Computed values

formula	space group	system	functional	result	expt.
Ge₂SbScSe₅	P3m1, No. 156	-	vdW-DF	formation energy per atom -0.69 eV/atom	-
CCd₂Na₄S₂	P4/mmm, No. 123	-	r2SCAN meta-GGA	formation energy per atom -0.17 eV/atom	-
3C-SiC	F-43m	+1.5% uniaxial strain along [110]	DFT (PBEsol)	harmonic mean of the directional hole effective masses 0.490 mₑ; E_strain 3.120 meV atom⁻¹; stress along the uniaxial loading direction (positive for tension) 6.592 GPa	unstrained SiC (3C, F-43m): hole mass = 0.45 m_e
HfTaCN	P3m1	-	rev-vdW-DF2	density of states N(E) averaged over approximately EF ± 0.2 eV 0.191 states/eV per atom; average Fermi velocity 5.230 10⁵ m/s	-
AgCu₂Sn	F-43m, No. 216	-	revPBE	volume per atom 16.9 Å³ per atom	-
ordered Pb₃Hg₀.₅Zn₀.₅Te₄	P2/m, No. 10	-	SevenNet-l3i5 (machine-learned potential)	volume per atom 34.5 Å³ per atom	-
Al2PAs	R3m	-	DFT (PBEsol)	harmonic mean of the directional hole effective masses 0.270 mₑ	-
NaO₄Zn	P2/m, No. 10	+0.75% uniaxial strain along [010]	PET-OMat-S (machine-learned potential)	E_strain 0.155 meV atom⁻¹; stress along the uniaxial loading direction (positive for tension) 0.603 GPa	-